Calculated properties

DFT-HSE06 predicts that LiSrAs (P-6m2) has a calculated least direct gap of 1.50 eV.

DFT-HSE06 gives LiHoO2 (P21/c) (remark: 4f levels left out) a calculated least direct gap of 5.67 eV.

r2SCAN+rVV10 gives Ge5As2S8 (Cm, monoclinic) (ISPIN = 1) a calculated least direct gap of 1.24 eV.

DFT-r2SCAN predicts that Ca2AlSbO6 (P21/c) has a calculated least direct gap of 4.23 eV.

DFT-HSE06 predicts that AgGaS2 (P-4m2) has a calculated least direct gap of 1.78 eV, a density of 4.62 g/cm³ and an energy above competing phases of 31 meV/atom. Experiment gives AgGaS2 (I-42d) a density of 4.58 g/cm³. Experiment gives AgGaS2 (chalcopyrite, I-42d) a band gap of 2.75 eV.

DFT-HSE06 predicts that Li4TiS4 (I-42m, tetragonal) has a calculated least direct gap of 3.91 eV.

DFT-HSE06 predicts that Cs2TcBr5 (P4/mmm, tetragonal) has a calculated least direct gap of 2.05 eV.

r2SCAN+rVV10 gives Li2ZnSiSe4 (Pc, monoclinic) a calculated least direct gap of 3.20 eV.